First-principles data

orthorhombic perovskite BaTiO3(010)/Cu2WS4(001) heterojunction by r2SCAN+rVV10 with HSE06 band edges -> valence offset (film less substrate) -0.64 eV, conduction offset (film less substrate) 0.57 eV
LiO(0001)/WS2(0001) heterojunction by r2SCAN+rVV10 with HSE06 band edges -> valence offset (film less substrate) 0.18 eV, conduction offset (film less substrate) 3.04 eV
AlAsSb (Sb content 18.75%)/InGaAs (In content 31.25%) interface on a (001) InP substrate by HSE06 + spin-orbit coupling -> electron barrier from the first layer into the second -0.618 eV, hole barrier from the first layer into the second -0.285 eV, calculated first layer's gap 1.491 eV, calculated second layer's gap 0.589 eV
ZrCr2 on Si(001) by r²SCAN -> interface energy 0.22 J/m²
Sb(0001) on SrSnO3(001) (orthorhombic perovskite structure) by r2SCAN+rVV10 (remark: this method failed a lab check: a work of adhesion's change between two substrates) -> work of separation 0.56 J/m², work of adhesion (at most twice the metal's surface energy) 0.56 J/m²
amorphous ZrO2 with a crystalline HfMoC2 overlayer, with 7 interfacial O atoms per nm² by r²SCAN (remark: a learned potential made the glass) -> work function of the parted electrode 5.415 eV
amorphous SiTiO4 on 4H-SiC by r²SCAN (remark: a learned potential made the glass) -> insulator density 2.429 g/cm³, insulator's optical permittivity 2.849
film of Ta(110) on CaGa4O7(100) by r2SCAN+rVV10 (remark: this method failed a lab check: work of separation) -> work of separation 2.83 J/m²
film of Ni3Sn4(100) on SnWO4(100) by r2SCAN+rVV10 -> shortest distance across 1.92 Å, interface dipole -0.56 eV
a-SiO2/largely crystalline HfO2 with a mixed AcO_x–EuO_x layer (75% Ac, 25% Eu) by r2SCAN with HSE06's opening (remark: a learned potential made the glass; 4f levels left out) -> calculated slab gap 4.951 eV
Zr2Si on diamond(110) by r²SCAN -> interface energy 3.40 J/m²
Ta(Na) alloy at 500 K by r²SCAN -> free energy of segregation to grain boundaries -1.061 eV, segregation energy at the deepest site -1.031 eV, volume added per dissolved atom 3.050 Å³